DFT results

AgAlS2 (Pna21)
functional: hybrid DFT (HSE06)
cell parameter a: 6.627 Å
lattice constant b: 8.033 Å
c-axis lattice parameter: 6.459 Å
density: 3.844 g/cc
mean nearest-neighbour distance: 2.329 Å
minimum atomic pair distance r_min: 2.250 Å
experiment: AgAlS2 (chalcopyrite, I-42d): density 3.94 g/cm³

NbWIr3Co3 (Amm2), Cu incorporated on the Ir sublattice (site 1 of 2), 1-in-12 replacement
functional: DFT (r2SCAN)
cell parameter a: 4.296 Å
lattice constant b: 5.406 Å
c-axis lattice parameter: 9.199 Å
⟨dNN⟩ (dopant site, 12-fold coordination): 2.658 Å
relative change in volume per atom: -0.655 %

Th2S3-type Ti2O3 (Pnma), Hf substituting for Ti (site 2 of 2), 1 in 16
functional: DFT (r2SCAN)
cell parameter a: 7.857 Å
lattice constant b: 2.852 Å
c-axis lattice parameter: 8.146 Å
⟨dNN⟩ (dopant site, 7-fold coordination): 2.133 Å
relative change in volume per atom: 1.415 %

Ti6MoCo5 (C2/m), Ir incorporated on the Co sublattice (site 2 of 3), 1-in-15 replacement
functional: DFT (r2SCAN)
remark: doubtful: the cells may be in different spin or electronic states, so their differences needn't come from the stated change
cell parameter a: 4.274 Å
lattice constant b: 12.81 Å
c-axis lattice parameter: 6.038 Å
⟨dNN⟩ (dopant site, 14-fold coordination): 2.808 Å
relative change in volume per atom: 3.625 %

TiNiP (Pnma)
functional: DFT (r2SCAN)
cell parameter a: 6.039 Å
lattice constant b: 3.555 Å
c-axis lattice parameter: 6.879 Å

pyrochlore Y2V2O7, Bi incorporated on the Y sublattice, 1-in-8 replacement
functional: DFT (r2SCAN)
cell parameter a: 10.02 Å
⟨dNN⟩ (dopant site, 2-fold coordination): 2.244 Å
relative change in volume per atom: 0.820 %

Zr3AlC2 MAX phase (P63/mmc), Sc substituting for Zr (3-fold site), 4.17% Sc
functional: DFT (r2SCAN)
cell parameter a: 3.334 Å
c-axis lattice parameter: 19.95 Å
⟨dNN⟩ (dopant site, 3-fold coordination): 2.289 Å
relative change in volume per atom: 0.011 %

TiCu3Al2 (P6_3/mmc)
functional: DFT (r2SCAN)
cell parameter a: 4.103 Å
c-axis lattice parameter: 11.10 Å